Simulation summary

Crystal; Symmetry; Theory; Result
trigonal Pa(SO4)2Cl; #164; hybrid DFT (HSE06); calculated band gap 3.20 eV
tetragonal BaCuAlGe2; #119; DFT (r2SCAN); "states at the Fermi level per eV per atom of its element (Ba 5d) 0.17; states at the Fermi level per eV per atom of its element (Cu 3d) 0.085; states at the Fermi level per eV per atom of its element (Al 3p) 0.090; states at the Fermi level per eV per atom of its element (Ge 4s) 0.048; states at the Fermi level per eV per atom of its element (Ge 4p) 0.22"
C12H8N2O4S; C2/c; r2SCAN+rVV10 shifted to the HSE06 gap; "refractive index at 589 nm (at 36° from a) 1.71; refractive index at 589 nm (along b) 2.20; refractive index at 589 nm (at 45° from c) 2.70"
hexagonal CeCuSn; #186; DFT (r2SCAN); "elastic constant (C11) 146 GPa; elastic constant (C12) 47.9 GPa; elastic constant (C13) 49.1 GPa; elastic constant (C33) 69.1 GPa; elastic constant (C44) 57.9 GPa"
tetragonal calcium tungstate (CaWO4); #141; DFT (r2SCAN); r2SCAN gap without the coupling 4.92 eV
trigonal InGaTe; #156; hybrid DFT (HSE06); calculated band gap with spin-orbit coupling 0.00 eV
monoclinic C6H14CuN2O6; #4; r2SCAN+rVV10; net moment 0.00 μB/atom
hexagonal RbGa3(SeO3)2F6; #186; DFT (r2SCAN); distance to the next valence band 0.00 eV
monoclinic CdNiPuO6; #15; r2SCAN+U; "energy above hull 146 meV/atom; density 7.52 g/cm³"
tetragonal La2Rh4ZnGe3; #115; DFT (r2SCAN); "plasma frequency 3.63 eV; rms Fermi velocity 3.74 ×10⁵ m/s; resistivity times mean free path 15.6 ×10⁻¹⁶ Ω m²; lowest plasma frequency 2.46 eV; highest plasma frequency 4.10 eV; resistivity times mean free path along best axis 12.4 ×10⁻¹⁶ Ω m²"
rhombohedral ZnSnAsP; #160; DFT (r2SCAN); "gap slope with pressure 49.1 meV/GPa; calculated gap slope with log volume -3.03 eV; calculated least direct gap slope with log volume -3.03 eV; hydrostatic bulk modulus 61.8 GPa"
Sr3Au2Ge2; C2/m; DFT (r2SCAN); "plasma frequency 2.82 eV; rms Fermi velocity 4.49 ×10⁵ m/s; resistivity times mean free path 29.1 ×10⁻¹⁶ Ω m²; lowest plasma frequency 1.63 eV; highest plasma frequency 3.83 eV; resistivity times mean free path along best axis 15.9 ×10⁻¹⁶ Ω m²"